r²SCAN predicts that interstitial C in PtAl2 [Fm-3m] (under 1 bar each of CH4 and H2, if no compound forms) (remark: not checked against measurements; a lower, broken-up form of the interstitial isn't counted) has a log10 of the solubility in C atoms per host atom (100 °C) of -44.1, a log10 of the solubility in C atoms per host atom (400 °C) of -22.0 and a log10 of the solubility in C atoms per host atom (800 °C) of -11.5. RPBE predicts that carbon in an interstitial position in Fe [Im3̄m] (ferromagnetic host, exposed to CH₄ and H₂ at 1 bar each, provided no compound precipitates) (remark: this method missed its lab check on heats of solution) has a log10 of the solubility in C atoms per host atom (100 °C) of -15.6 and a log10 of the solubility in C atoms per host atom (400 °C) of -6.1. r2SCAN+rVV10 on rescaled r2SCAN geometries predicts that carbon in an interstitial position in Ru [P6₃/mmc] (in 1 bar CH₄ + 1 bar H₂, provided no compound precipitates) (remark: the same calculation in r2SCAN missed its lab check on heats of solution) has a log10 of the solubility in C atoms per host atom (100 °C) of -28.7, a log10 of the solubility in C atoms per host atom (400 °C) of -13.6 and a log10 of the solubility in C atoms per host atom (800 °C) of -6.4. r2SCAN+rVV10 on rescaled r2SCAN geometries predicts that interstitial C in AuAl2 [Fm-3m] (under 1 bar each of CH4 and H2, if no compound forms) (remark: not checked against measurements) has a log10 of the solubility in C atoms per host atom (100 °C) of -48.7, a log10 of the solubility in C atoms per host atom (400 °C) of -24.5 and a log10 of the solubility in C atoms per host atom (800 °C) of -13.0. r²SCAN gives interstitial C in Ni2Al3 [P-3m1] (under 1 bar each of CH4 and H2, if no compound forms) (remark: not checked against measurements) a log10 of the solubility in C atoms per host atom (100 °C) of -46.6, a log10 of the solubility in C atoms per host atom (400 °C) of -23.5 and a log10 of the solubility in C atoms per host atom (800 °C) of -12.5. r²SCAN predicts that C trapped at a vacancy in Pd [Fm3̄m] (equilibrated vacancies, P_CH₄ = P_H₂ = 1 bar, provided no compound phase forms) (remark: not checked against measurements; run without spin, though r2SCAN would give the crystal moments; a site further from the vacancy may bind it more) has a log10 of the solubility in C atoms per host atom (100 °C) of -27.5, a log10 of the solubility in C atoms per host atom (400 °C) of -12.5 and a log10 of the solubility in C atoms per host atom (800 °C) of -5.3. r²SCAN gives carbon in an interstitial position in TiSi₂ [Fddd] (in 1 bar CH₄ + 1 bar H₂, provided no compound precipitates) (remark: not checked against measurements) a log10 of the solubility in C atoms per host atom (100 °C) of -34.0, a log10 of the solubility in C atoms per host atom (400 °C) of -16.5 and a log10 of the solubility in C atoms per host atom (800 °C) of -8.1. PBEsol on rescaled r2SCAN geometries predicts that C trapped at a vacancy in Cu [Fm-3m] (vacancies in equilibrium, under 1 bar each of CH4 and H2, if no compound forms) (remark: not checked against measurements) has a log10 of the solubility in C atoms per host atom (100 °C) of -55.9, a log10 of the solubility in C atoms per host atom (400 °C) of -28.2 and a log10 of the solubility in C atoms per host atom (800 °C) of -15.1. r²SCAN predicts that carbon in an interstitial position in ZrN [Fm3̄m] (kick-out configuration with C on the N site, in equilibrium with 1 bar CH₄ and 1 bar H₂, provided no compound precipitates) (remark: not checked against measurements) has a log10 of the solubility in C atoms per host atom (100 °C) of -60.9, a log10 of the solubility in C atoms per host atom (400 °C) of -31.2 and a log10 of the solubility in C atoms per host atom (800 °C) of -17.2. PBEsol on rescaled r2SCAN geometries predicts that C trapped at a vacancy in W [Im3̄m] (equilibrated vacancies, P_CH₄ = P_H₂ = 1 bar, provided no compound phase forms) (remark: not checked against measurements) has a log10 of the solubility in C atoms per host atom (100 °C) of -49.9, a log10 of the solubility in C atoms per host atom (400 °C) of -25.0 and a log10 of the solubility in C atoms per host atom (800 °C) of -13.2. r²SCAN gives C trapped at a vacancy in Nb [Im3̄m] (equilibrated vacancies, P_CH₄ = P_H₂ = 1 bar, provided no compound phase forms) (remark: not checked against measurements) a log10 of the solubility in C atoms per host atom (100 °C) of -24.6, a log10 of the solubility in C atoms per host atom (400 °C) of -10.7 and a log10 of the solubility in C atoms per host atom (800 °C) of -4.0. r2SCAN+rVV10 on rescaled r2SCAN geometries gives carbon in an interstitial position in ScAl₃ [Pm3̄m] (in 1 bar CH₄ + 1 bar H₂, provided no compound precipitates) (remark: not checked against measurements) a log10 of the solubility in C atoms per host atom (100 °C) of -19.1, a log10 of the solubility in C atoms per host atom (400 °C) of -8.3 and a log10 of the solubility in C atoms per host atom (800 °C) of -3.1. r2SCAN+rVV10 on rescaled r2SCAN geometries predicts that carbon in an interstitial position in AlRu [Pm3̄m] (in 1 bar CH₄ + 1 bar H₂, provided no compound precipitates) (remark: not checked against measurements) has a log10 of the solubility in C atoms per host atom (100 °C) of -22.1, a log10 of the solubility in C atoms per host atom (400 °C) of -9.9 and a log10 of the solubility in C atoms per host atom (800 °C) of -4.0.